Calculated properties

CdCs2Ge3S8 in P2_12_12_1, after r2SCAN+rVV10 structural relaxation by G0W0 from HSE06 => computed electronic band gap 4.31 eV [experiment: band gap 3.38 eV (orthorhombic)]
Nb (niobium) in Im-3m by LAK => net magnetic moment μ 0.00 Bohr magnetons per atom
Ruddlesden–Popper Ti2Sr3O7, r²SCAN-relaxed geometry by HISS => computed minimum direct band gap 4.47 eV
calcite (calcium carbonate) by r2SCAN+D4 => rigidity modulus μ of the isotropic aggregate 33.8 GPa, polycrystalline Young's modulus E 89.4 GPa, orientation-averaged Poisson's ratio 0.324, elastic modulus C11 162 GPa, elastic modulus C12 67.3 GPa, elastic modulus C13 62.3 GPa [experiment: shear modulus 32 GPa (calcite, isotropic polycrystal average), Young's modulus 85 GPa (calcite), Poisson's ratio 0.31 (calcite), C11 137.4 GPa (calcite, single crystal, 298 K), C12 54.2 GPa (calcite, single crystal), C13 53.5 GPa (calcite)]